HSE06 gives ordered In0.5Ga1.5Se2Te (space group No. 8) a volume of 29.3 Å³/atom.
PET-MAD-S 1.6 (machine-learned potential) predicts that ordered Sn0.5Ge0.5S0.5Se0.5 (space group No. 59) (0.5 GPa) (remark: doubtful: it relaxed to a cell whose proportions differ from the given one's by over 8%) has a volume of 24.8 Å³/atom.
TM predicts that Cu3Ag (space group No. 139) has a volume of 12.7 Å³/atom.
PET-OMat-S (machine-learned potential) gives ordered Hf0.5Zr0.5CrMo (space group No. 44) a volume of 16.6 Å³/atom.